Computed values

formula & symmetry & system & method & remark & result \\
\hline
Ag2CuPTe4 & I-4 & - & DFT-r2SCAN & - & a-axis length 6.301 Å; c-axis length 11.58 Å \\
Cu$_{3}$NbSeTe$_{3}$ & R3m, #160 & Cl incorporated on the Se sublattice, 1 in 4 & DFT-r2SCAN & - & a-axis length 8.284 Å; c-axis length 10.34 Å; mean dopant–neighbour distance over the 4 closest atoms 2.607 Å; ΔV/V (per-atom volumes) 0.194 % \\
Ta3Pt4 & - & (110) film, about 7 Å thick & DFT-PBEsol & - & a-axis length 4.741 Å; lattice parameter b 20.21 Å; average nearest-neighbor distance 2.646 Å; height difference Δz between the highest and lowest atoms 4.741 Å \\
Pt$_{3}$In$_{2}$ & P6$_{3}$/mmc, #194 & Ag incorporated on the Pt sublattice, 1 in 24 & DFT-r2SCAN & - & a-axis length 5.620 Å; c-axis length 13.87 Å; mean dopant–neighbour distance over the 11 closest atoms 2.859 Å; ΔV/V (per-atom volumes) 0.427 % \\
TlAlPo$_{2}$ & I4/mcm, #140 & - & DFT-PBEsol & - & a-axis length 8.552 Å; c-axis length 6.905 Å; ρ$_{calc}$ 8.541 g/cm3; average nearest-neighbor distance 2.927 Å; shortest interatomic distance 2.752 Å \\
Sc$_{2}$GeTe & P6$_{3}$/mmc, #194 & - & DFT-r2SCAN & - & a-axis length 4.023 Å; c-axis length 13.40 Å; ρ$_{calc}$ 5.131 g/cm3; average nearest-neighbor distance 2.802 Å; shortest interatomic distance 2.735 Å \\
GeSi$_{3}$ & Pm, #6 & - & DFT-PBEsol & - & a-axis length 6.693 Å; lattice parameter b 3.867 Å; c-axis length 12.77 Å \\
Cd$_{4}$HgSeTe$_{4}$ & Cm, #8 & - & DFT-HSE06 & - & a-axis length 7.944 Å; lattice parameter b 4.586 Å; c-axis length 18.87 Å; ρ$_{calc}$ 6.049 g/cm3; average nearest-neighbor distance 2.785 Å; lattice angle β of the conventional cell 98.10 ° \\
Heusler ScPd$_{2}$In & - & Au incorporated on the Pd sublattice, 1 in 16 & DFT-r2SCAN & - & a-axis length 6.545 Å; mean dopant–neighbour distance over the 8 closest atoms 2.860 Å; ΔV/V (per-atom volumes) 0.586 % \\
manganese(II) sulfide & I$\bar{4}$m2, #119 & Cr incorporated on the Mn sublattice, 1 in 16 & DFT-r2SCAN & - & a-axis length 3.929 Å; c-axis length 5.498 Å; mean dopant–neighbour distance over the 4 closest atoms 2.385 Å; ΔV/V (per-atom volumes) -0.344 % \\
Cs$_{2}$N$_{3}$Br & P4/mbm, #127 & - & DFT-HSE06 & - & a-axis length 6.416 Å; c-axis length 8.363 Å; ρ$_{calc}$ 3.740 g/cm3; average nearest-neighbor distance 2.318 Å; average distance between Br and its 18 nearest neighbours 4.137 Å \\
Pd$_{4}$Cu$_{3}$Ga$_{2}$ & P$\bar{3}$m1, #164 & - & DFT-r2SCAN & - & a-axis length 4.204 Å; c-axis length 7.929 Å; ρ$_{calc}$ 10.34 g/cm3; average nearest-neighbor distance 2.535 Å; shortest interatomic distance 2.490 Å \\
La-123 & P4mm, #99 & - & DFT-r2SCAN & - & a-axis length 3.950 Å; c-axis length 11.46 Å \\
Mg$_{8}$Bi & I4/mmm, #139 & - & DFT-r2SCAN & - & a-axis length 9.757 Å; c-axis length 4.429 Å; ρ$_{calc}$ 3.178 g/cm3; average nearest-neighbor distance 3.145 Å; shortest interatomic distance 3.114 Å \\
Y$_{5}$Sc$_{4}$In$_{4}$ & I4/m, #87 & - & DFT-r2SCAN & - & a-axis length 12.25 Å; c-axis length 4.754 Å; ρ$_{calc}$ 5.044 g/cm3; average nearest-neighbor distance 3.092 Å; shortest interatomic distance 3.017 Å \\
Ca2Au3Bi & P6/mmm & Mg substituting for Ca (next to 8 Au, 4 Bi and 2 Ca), 8.33% Mg & DFT-r2SCAN & doubtful: the k-mesh, or the interpolation on it, may be too coarse & a-axis length 9.651 Å; c-axis length 3.564 Å; ΔV/V (per-atom volumes) -1.043 % \\
AgIn$_{5}$ & Cmmm, #65 & - & DFT-r2SCAN & - & a-axis length 4.571 Å; lattice parameter b 13.94 Å; c-axis length 4.570 Å; ρ$_{calc}$ 7.777 g/cm3; average nearest-neighbor distance 3.191 Å; shortest interatomic distance 3.191 Å \\
3R beta-CuCNS & R3m, #160 & Se incorporated on the N sublattice, 1 in 13 & DFT-r2SCAN & - & a-axis length 3.789 Å; c-axis length 16.57 Å; d$_{avg}$ (doped site to nearest atom) 1.705 Å; ΔV/V (per-atom volumes) 1.241 % \\
K$_{2}$AgAuZrS$_{4}$ & C222, #21 & - & DFT-PBEsol & - & a-axis length 5.872 Å; lattice parameter b 12.95 Å; c-axis length 5.954 Å; ρ$_{calc}$ 4.422 g/cm3; average nearest-neighbor distance 2.659 Å; average distance between Ag and its 4 nearest neighbours 2.547 Å \\
scheelite-type YVO4 & I41/a & S substituting for O, 1 in 16 & DFT-HSE06 & - & a-axis length 5.090 Å; c-axis length 11.42 Å; d$_{avg}$ (doped site to nearest atom) 2.133 Å; ΔV/V (per-atom volumes) 4.918 % \\
Ga$_{3}$Al$_{3}$N$_{5}$As & P3m1, #156 & - & DFT-r2SCAN & - & a-axis length 3.254 Å; c-axis length 16.33 Å \\
nickel bismuthide & Cmcm, #63 & Al incorporated on the Ni sublattice, 1 in 12 & DFT-r2SCAN & - & a-axis length 3.804 Å; lattice parameter b 9.943 Å; c-axis length 4.066 Å; mean dopant–neighbour distance over the 9 closest atoms 2.834 Å; ΔV/V (per-atom volumes) 2.942 % \\
Y$_{4}$FeZn$_{3}$ & P4/mmm, #123 & - & DFT-r2SCAN & - & a-axis length 3.552 Å; c-axis length 14.15 Å \\
HgZnSeTe & P1, #1 & - & DFT-r2SCAN & - & a-axis length 4.342 Å; lattice parameter b 7.479 Å; c-axis length 7.512 Å \\